Simulation summary

compound	symmetry	system	functional	remark	result	experiment
CdZn₃Mg₂S₂Se₄	P1, No. 1	(100) biaxial strain, ε∥ = -4.5%, ε⊥ = 0	r2SCAN	without LO-TO splitting	highest phonon wavenumber at q = 0 (without LO–TO splitting) 412 cm⁻¹	-
Bi₃Ni₂Fe₂Zr₄Sb	C2, No. 5	-	M05-2X	-	theoretical Eg 2.88 eV	-
MgTe	P4₂/mnm, No. 136	-	PBEsol0	-	theoretical Eg 3.94 eV	MgTe (zincblende, F-43m): band gap 3.4 eV (direct, low temperature)
InBr	Cmcm, No. 63	-	r2SCAN	-	highest Γ-point phonon frequency of the simulation cell 96.22 cm⁻¹	-
AlZn₃Ni₄	I4/mmm, No. 139	at 5 GPa	SevenNet-0 (machine-learned potential)	-	min. optical phonon freq. at Γ (imag. as negative) 120.2 cm⁻¹	-
ordered Rb₀.₅Cs₀.₅Br	R3̄m, No. 166	-	AFQMC	-	cohesive energy (E_coh) 3.110 eV/atom	-
GeS₂O₈	C2/m, No. 12	-	r2SCAN+rVV10	-	hole effective mass (harmonic mean over directions) 4.603 m_e	-
HfLaN₂I	P2₁/m, No. 11	at 2 GPa	HSE06	-	lattice constant a 7.560 angstrom; b-axis lattice constant 4.251 angstrom; unit-cell parameter c 7.733 angstrom; density 6.916 g/cc; average nearest-neighbor distance 2.287 angstrom; mean Hf-site bond distance (CN = 4) 2.095 angstrom	-